First-principles data

crystal  system  theory  remark  result
amorphous mixed oxide of indium, gallium and zinc in the atomic proportions 2:3:1  Ga atom (with a share of the trapped electrons; neighbours O at 1.91, 1.93 and 1.98 Å; nearest metal Zn at 2.46 Å; 1.99 Å from the defect) at an O vacancy holding one H (charge -1; as H on metal; the missing O was bonded to 1 In, 2 Ga and 1 Zn; nearest metals Zn at 1.6 Å, Ga at 2.0 Å, Ga at 2.1 Å, In at 2.5 Å and Ga at 2.9 Å)  LAK ΔSCF on r²SCAN geometries  not checked against measurements; a learned potential made the glass; it may ionize in a larger cell; metals trap two of the electrons, and in HSE06 such forms are almost never as stable as charge +1; without the cell's charged background, about 0.2 eV higher per unit of positive charge  Ga 2p core-level binding energy shift relative to the Ga average in the defect-free film -0.84 eV
the gas-phase dissociative ionization e⁻ + SbMe2(tBu) → SbMe2⁺ + tBu + 2 e⁻  -  CCSD(T)//ωB97X-D3(BJ)  not checked against measurements  thermochemical threshold at 0 K 9.71 eV
germanium (100) surface in the 2×1 reconstruction with one hydrogen atom at each end of every dimer  etch step (*Ge)2(*GeH)GeH + N2O(g) → (*Ge)2GeH-O-*GeH + N2(g) (N2O inserting O into the Ge-Ge dimer bond), 1.28 nm² slab model  HSE06-D3(BJ)//r²SCAN+rVV10 with a ωB97M-V cluster correction  r2SCAN+rVV10 missed its lab check on barriers; a lower path may exist  forward barrier from the adsorbed state 2.04 eV; barrier height relative to the separated reactants 1.89 eV; reverse barrier from the adsorbed products 5.47 eV; ΔE_overall (maximum of later-state minus earlier-state energy, incl. desorption) 2.04 eV
GaN (gallium nitride)  F_i-F_i complex, charge -2, Cs symmetry, local vibrational mode: the 2nd highest of 3 found about its light atoms, shared by the defect's F and F, in a phonon gap  HSE06 at r²SCAN's lattice  its lab check passed, but had no case like this  harmonic frequency calculated in the 72-atom host supercell with one k-point 427 1/cm
the reaction NiCp(NO)* → Ni(NO)* + (Cp)* on Si-terminated NiSi2(111) precovered with 7.8 Cl per nm²  1.15 nm² cell  harmonic transition-state theory on r²SCAN+rVV10//rev-vdW-DF2  the same calculation in rev-vdW-DF2 missed its lab check on clean surfaces' barriers; an adsorbed state may be short-lived; the surface itself rearranges; the layer rearranges into a higher form than its reference, and a lower one may exist; only an estimate, as no saddle converged; may be too fast, as any rise to the separated fragments isn't counted  log10 of the forward rate constant in s⁻¹ at 200 °C -2.7; log10 of the forward rate constant in s⁻¹ at 300 °C -0.6; log10 of the forward rate constant in s⁻¹ at 400 °C 1.0
C replacing O, plus added H, near the interface of an amorphous Al2O3 layer on amorphous InGa3Zn2O8  1.8 Å from interface 1 on the amorphous InGa3Zn2O8 side  HISS  one site in one model; a metastable level in HSE06; includes a wider rearrangement of the stack; its depth differs with its charge; the same calculation in HSE06 missed its lab check  (+2/+1) charge transition level above the a-InGa3Zn2O8 VBM 2.40 eV
wet-etch step in which H3PO4 in water breaks the Si-O bond of the SiO2 cluster model Si(OH)F2-OSiH3  no additional explicit waters, 1 M etchant, associative pathway  LC-ωPBE-D3(BJ)/SMD//B3LYP-D4  this method missed its lab check  G_rel of the reactant complex (RC) at 25 °C, with the infinitely separated reactants set to zero 13.6 kJ/mol; ΔG_TS1 relative to the sum of the isolated reactants (Si–O bond making, T = 25 °C) 29.7 kJ/mol; ΔG for forming the first intermediate, an adduct, from the separate reactants at 25 °C 22.3 kJ/mol; ΔG of TS2 vs. separated reactants (H transfer, 25 °C) 49.8 kJ/mol; free energy of intermediate 2 (an adduct) with respect to the isolated reactants at 25 °C 47.9 kJ/mol; free energy of the third transition state (Si-O bond breaking) with respect to the isolated reactants at 25 °C 53.8 kJ/mol
Pt(111)/w-Al0.67Sc0.33N(0001)/Pt(111) capacitor in short circuit  film 8 cation layers thick, zigzag-chain ordering of the rarer cation, fcc Pt coherently strained to the film, abrupt monodomain model, top electrode's interface-facing metal layer fully substituted by Nb, P pointing toward the bottom interface  RPBE on r²SCAN+rVV10 geometries  not checked against measurements; an electrode reconstructed  electric field in the film perpendicular to the interfaces (positive in the polarisation direction) 7.6 MV/cm